formula & system & method & remark & result \\
\hline
single Rh_Al defect 5.4 Å beneath the Al-terminated Al$_{3}$Ti(110) surface & - & BEEF-vdW on rescaled rev-vdW-DF2 geometries & the same calculation in rev-vdW-DF2 missed its lab check on pure metals & energy to replace one aluminum atom with rhodium using the elemental solids as reservoirs -0.27 eV \\
S substituted for one Si atom 0.3 Å below the Si-terminated C49-TiSi$_{2}$(021) surface & axes a < c < b, S relaxes off the site & RPBE on rescaled rev-vdW-DF2 geometries & the same calculation in rev-vdW-DF2 missed its lab check on pure metals; the real surface would probably be partly covered by its own adatoms & energy to replace one silicon atom with sulfur, using gaseous H$_{2}$S minus H$_{2}$ as the source and solid silicon as the sink -1.21 eV; energy of segregation from the corresponding site 5.1 Å deep to this site (negative if favorable) -2.21 eV \\
one germanium atom incorporated on the silicon sublattice of TiSi at 3.4 Å below the Si/Ti-terminated (210) face & unit-cell axes b < c < a & r2SCAN+rVV10 on rescaled rev-vdW-DF2 geometries & the same calculation in rev-vdW-DF2 missed its lab check on pure metals & energy to replace one silicon atom with germanium using the elemental solids as reservoirs 0.38 eV; energy of segregation from the corresponding site 5.0 Å deep to this site (negative if favorable) 0.03 eV \\
Li_Ti substitutional defect in amorphous Ti$_{47}$N$_{33}$O$_{20}$ & mean across local environments, one per site & r2SCAN meta-GGA & not checked against measurements; a learned potential made the glass & E$_{sub}$ (vs. bulk Li and bulk Ti) 1.08 eV \\
single palladium solute atom on a substitutional site 3.6 Å below the (100) surface of copper & - & r2SCAN+rVV10 on rescaled rev-vdW-DF2 geometries & the same calculation in rev-vdW-DF2 missed its lab check on pure metals & energy to replace one copper atom with palladium using the elemental solids as reservoirs -0.37 eV; energy of segregation from the corresponding site 5.4 Å deep to this site (negative if favorable) 0.00 eV \\
Sc_Zr in ZrSi$_{2}$(021) (Si-terminated, site depth 1.1 Å) & lattice parameters c < a < b & r2SCAN+rVV10 on rescaled rev-vdW-DF2 geometries & the same calculation in rev-vdW-DF2 missed its lab check on pure metals & energy to replace one zirconium atom with scandium using the elemental solids as reservoirs 0.19 eV; energy of segregation from the corresponding site 4.6 Å deep to this site (negative if favorable) -0.22 eV \\
K on W's site in amorphous Ru46W28N26 & mean over sites & PBEsol on r2SCAN geometries & not checked against measurements; a learned potential made the glass; only 2 sites gave a value & E$_{sub}$ (vs. bulk K and bulk W) 3.55 eV \\
Ag in place of one Ni atom in the top plane of the ferromagnetic Ni(111) surface & - & r2SCAN+rVV10 on rescaled rev-vdW-DF2 geometries & the same calculation in rev-vdW-DF2 missed its lab check on pure metals & E$_{f}$(Ag_Ni) vs. solid Ag and FM bulk Ni 0.21 eV; energy of segregation from the corresponding site 4.0 Å deep to this site (negative if favorable) -1.13 eV \\
B in place of one Ni atom 4.3 Å below the Al-terminated NiAl(100) surface & - & BEEF-vdW on rescaled rev-vdW-DF2 geometries & the same calculation in rev-vdW-DF2 missed its lab check on pure metals; the clean slab may be magnetic & incorporation energy of B in place of Ni (B supplied by gaseous BH$_{3}$ minus 3/2 H$_{2}$, removed atom added to the ferromagnetic Ni crystal) 1.97 eV \\
H in place of one Si atom 3.3 Å below the Ni/Si-terminated NiSi(010) surface & axes b < a < c, H sits at the side of the vacancy, whose formation is included & BEEF-vdW on rescaled rev-vdW-DF2 geometries & the same calculation in rev-vdW-DF2 missed its lab check on pure metals & E$_{subst}$(H_Si) relative to ½ H$_{2}$(g) and Si(s) 1.67 eV; energy of segregation from the corresponding site 5.0 Å deep to this site (negative if favorable) 0.07 eV \\
substitutional Cu at the Ti site 5.1 Å below the Si/Ti-terminated Ti$_{5}$Si$_{3}$(0001) surface & - & BEEF-vdW on rescaled rev-vdW-DF2 geometries & the same calculation in rev-vdW-DF2 missed its lab check on pure metals & energy to replace one titanium atom with copper using the elemental solids as reservoirs 1.87 eV \\
Zr_Ru in the first atomic plane of stepped Ru(10-15) & - & r2SCAN+rVV10 on rescaled rev-vdW-DF2 geometries & the same calculation in rev-vdW-DF2 missed its lab check on pure metals & energy to replace one ruthenium atom with zirconium using the elemental solids as reservoirs -2.03 eV; energy of segregation from the corresponding site 3.9 Å deep to this site (negative if favorable) -1.38 eV \\
single Ag_Si substitution 2.7 Å below the Si-terminated (10-11) surface of hexagonal MoSi$_{2}$ & - & RPBE on rescaled rev-vdW-DF2 geometries & the same calculation in rev-vdW-DF2 missed its lab check on pure metals & energy to replace one silicon atom with silver using the elemental solids as reservoirs 2.37 eV; energy of segregation from the corresponding site 4.5 Å deep to this site (negative if favorable) -0.22 eV \\